First-principles data

We ran r²SCAN + SOC on LiNiH3 (Pm-3m) (remark: The undoped crystal's own electrons and holes change the coefficient by 10 μV/K or more up to 10²¹ per cm³ at 300 K, up to 10²¹ at 600 K and up to 10²¹ at 900 K, and the second set's often at heavier doping and lower temperature too. Those values, of which some even have their sign reversed, hang on the overlap, and on giving electrons and holes the same relaxation time. r2SCAN can close a real gap. HSE06 gives these bands no gap) and found that its Seebeck coefficient S of the undoped material at 300 K is -1 μV/K, its Seebeck coefficient S of the undoped material at 600 K is -4 μV/K and its Seebeck coefficient S of the undoped material at 900 K is -5 μV/K.

When BaMnPF (P4/nmm) is calculated with r2SCAN meta-GGA, the percent change in lattice parameter a per 1% change in volume is 0.32 and the % change in c per 1% change in cell volume is 0.35.

When conduction electrons in LuBiO3 (R3c) is calculated with HSE06 + SOC, the (S²σ/τ)_max at T = 300 K is 9.5 ×10¹⁰ W/(m K² s), the (S²σ/τ)_max at T = 600 K is 24 ×10¹⁰ W/(m K² s) and the (S²σ/τ)_max at T = 900 K is 33 ×10¹⁰ W/(m K² s).

When scheelite-type barium tungstate is calculated with r2SCAN meta-GGA, the one-dimensional √⟨u²⟩ for O at 0 K is 6.5 pm, the one-dimensional √⟨u²⟩ for O at 300 K is 12.0 pm, the one-dimensional √⟨u²⟩ for Ba at 0 K is 3.7 pm, the one-dimensional √⟨u²⟩ for Ba at 300 K is 9.4 pm, the one-dimensional √⟨u²⟩ for W at 0 K is 3.3 pm and the one-dimensional √⟨u²⟩ for W at 300 K is 8.9 pm.